DFT results

Formula, Symmetry, Case, experiment, Functional, Remark, Static dielectric constant
rhombohedral silver fulminate (AgCNO), -, -, -, r2SCAN+D3(BJ)-ATM, -, 6
Ca2ZnO3, P-3m1, -, -, LDA, -, 19
KCuCl2, I-42d, -, -, PBEsol, -, 9
BeHgS2, Pmc21, -, -, PBEsol, doubtful, 13
AlB2GaInN5, "Cm, #8", -, -, r2SCAN, -, 18
HfS8Si2Ti, "I-4m2, #119", -, -, PBEsol, doubtful, 19
Mg2Zn3S5, I-4m2, on the lattice of Mg2Zn3Se5, -, r2SCAN, -, 10
AlAs3Ga3P, "Pmm2, #25", uniaxially strained by -0.75% along [010], -, PBEsol, doubtful, 14
BeCdO2, "I-42d, #122", at p = 3 GPa, -, r2SCAN, -, 11
F6PdSr, "Fm-3m, #225", -, -, PBEsol, -, 4
CsI2K2ORb, "I4mm, #107", -, -, PBEsol, -, 7
ordered Cs0.5K1.5Te, "P-4m2, #115", -, -, PBEsol, -, 7
AgLiS, "Cmme, #67", -, -, r2SCAN, -, 8
F6LiTlZr, "P312, #149", under biaxial strain of +1.5% in the (0001) plane, -, PBEsol, -, 10
Ba2F6Zn, "P-3m1, #164", uniaxially strained by -1.5% along [0001], -, PBEsol, -, 16
β-gallium(III) oxide, -, under biaxial strain of +2% in the (001) plane, unstrained Ga2O3 (C2/m): static permittivity 10 (approximate), PBEsol, -, 12